Calculated properties

formula, symmetry, system, method, remark, chlorine-35 hyperfine interaction principal value closest to zero [MHz], ³⁵Cl HFC tensor principal component (intermediate in magnitude) [MHz], largest-magnitude principal component of A(³⁵Cl) [MHz]
4H-SiC, -, "Cl–N complex (ClC–NC), 4H polytype, charge -1, spin 1/2, on the hexagonal site of C and the hexagonal site of C, about C1 symmetry, nucleus: Cl with 2 Si at 2.14 to 2.43 Å, part of the defect, 2.43 Å from the atom with the most spin", HSE06, the isotropic part lacks core polarization; in a test radical the isotropic part was over 25% off the all-electron value, 38.3, 38.4, 47.6
monoclinic ZrO₂, -, "Cl–Sc complex (ClO–ScZr), charge -1, spin 1/2, on the O site with 3 Zr at a mean 2.09 Å, about C1 symmetry, nucleus: Cl with 1 Sc at 2.40 Å, 2 Zr at 2.44 to 2.56 Å and 3 O at 2.69 to 2.74 Å, part of the defect, 2.44 Å from the atom with the most spin", HSE06, the isotropic part lacks core polarization; in a test radical the isotropic part was over 25% off the all-electron value, -1.42, -2.31, -3.04
corundum (Al₂O₃), -, "Cl–Hf complex (ClO–HfAl), charge +1, spin 1/2, about C1 symmetry, nucleus: Cl with 3 Al at 2.13 to 2.27 Å and 1 Hf at 2.37 Å, part of the defect, 2.37 Å from the atom with the most spin", HSE06, the isotropic part lacks core polarization; in a test radical the isotropic part was over 25% off the all-electron value, -1.07, 1.75, -3.68
β-Ga2O3, C2/m, "Ca on Ga's site next to Cl on O's site, charge +1, spin 1/2, on the O site with 3 Ga at a mean 1.91 Å and the Ga site with 6 O at a mean 2.00 Å, about C1 symmetry, nucleus: Cl with 2 Ga at 2.24 to 2.41 Å and 1 Ca at 2.55 Å, part of the defect, 3.39 Å from the atom with the most spin", HSE06, the isotropic part lacks core polarization; in a test radical the isotropic part was over 25% off the all-electron value, 0.05, -0.57, -0.61